Simulation summary

| Crystal | Symmetry | System | Method | Remark | Result | expt. |
|---|---|---|---|---|---|---|
| cubic Ga₂Au | Fm-3m, cubic | uniaxial strain ∥ [001]: +1.5% | DFT-PBEsol | - | ab-plane ρ × λ 10.50 10⁻¹⁶ Ω m²; ρλ figure of merit for c-axis transport 9.651 10⁻¹⁶ Ω m²; strain energy Es 0.586 meV/atom; uniaxial stress (tension positive) 0.732 GPa | - |
| hexagonal Nb₂TiC | P6₃/mmc, hexagonal | - | PET-OMat-S (machine-learned potential) | without LO-TO splitting | ω_max(Γ) 591 cm^-1 | - |
| TiTaSi2 | P4/mmm | - | MACE-MPA-0 (machine-learned potential) | - | K0 127 GPa | - |
| trigonal AlCuAg | P3m1, trigonal | - | PET-OMAD-S (machine-learned potential) | - | K0 111 GPa | - |
| tetragonal AlBAs₂ | P-4m2, tetragonal | uniaxial [100] strain of +1%, laterally clamped | HSE06@PBE | - | computed bandgap energy 1.3 eV | - |
| cubic Pt | Fm-3m, cubic | - | DFT-r2SCAN | - | EPC constant λ 0.698; mean free path le of conduction electrons at 300 K 5.053 nm | electron–phonon coupling constant 0.6 (empirical, from tunnelling, Tc and specific heat) |
| trigonal GaB₂N₂P | P3m1, trigonal | - | DFT-PBEsol | - | heat of formation -0.5 eV atom⁻¹ | - |
| B2 CuPd | Pm-3m, cubic | +1.2% biaxial strain parallel to (001) | DFT-PBEsol | without LO-TO splitting | ω_max(Γ) 223 cm^-1 | - |